First-principles data

InGa3As3N (space group Pm)
functional: PET-MAD-S 1.6 (machine-learned potential)
softest optical mode frequency at q = 0 (negative if unstable): 59.78 cm⁻¹